We ran r2SCAN+rVV10 on LiEuF₃ (Pm3̄m) and found that its volume is 11.0 Å³ per atom.
When Cs₃PdSb (Cmcm) is calculated with r2SCAN+rVV10, the ΔEf is -0.40 eV per atom.
We ran r2SCAN on YCuTe2 (P3m1) and found that its D_calc is 6.00 g/cm^3, its decomposition energy ΔEd (compound minus competing phases) is 25 meV/atom and its energy of cohesion is 4.20 eV per atom.
When Sr₂Co₂GaC (Immm) is calculated with r2SCAN, the ΔEf is -0.13 eV per atom.